DFT results

compound & space group & case & method & remark & calculated bandgap energy [eV] & experimental value \\
\hline
Sb$_{2}$SeTe$_{2}$ & - & atomically thin sheet, two layers, parallel, Te over Se & HSE06@PBE & - & 0.67 & - \\
CoTe2 & - & sheet & MS2 & - & 0.00 & - \\
Ti$_{2}$Pt$_{2}$SiGe & #115 & 1 + 1 superlattice & HSE06 & - & 1.70 & - \\
Sn$_{2}$SiGeC$_{4}$ & #115 & 1 + 1 superlattice & WC & - & 1.16 & - \\
Ge$_{2}$SbScSe$_{5}$ & - & atomically thin sheet, two layers, parallel, Se over a deeper Se & HSE03 & doubtful: the step to a band edge, which was taken from another method's bands, may not hold here & 0.00 & - \\
cubic BaTiO$_{3}$ & - & - & PBEsol & - & 1.82 & band gap = 3.41 eV (thermal gap from high-temperature equilibrium conductivity (above 600 C), conductivity minimum vs PO2) \\
rhombohedral GeTe & - & - & HSE06 & - & 0.64 & optical gap = 0.5 eV \\
CdCl$_{2}$ & - & atomically thin sheet, two layers, turned 180°, Cl over Cl & HSE06@PBE & - & 5.15 & - \\
ScSbSe$_{2}$Te & - & atomically thin sheet, two layers, turned 180°, Te over Se & HSE06 & doubtful: the gap is so narrow that the bands may be crossed or inverted & 0.06 & - \\
MgCdZn$_{2}$S$_{4}$ & #156 & 1 + 1 superlattice & PBEsol & - & 1.63 & - \\
GeSSe & - & atomically thin sheet & r²SCAN+D3(BJ) & - & 0.31 & - \\
ZrTiN$_{2}$ & #129 & 2 + 2 superlattice & PBE & - & 0.00 & - \\